hafnon (hafnium orthosilicate), copper incorporated on the hafnium sublattice, charge -2, spin 1/2, about C2v symmetry by r2SCAN on HSE06 geometries → total copper spin population 0.78 electrons, total hafnium spin population 0.00 electrons, total oxygen spin population 0.21 electrons, total silicon spin population 0.01 electrons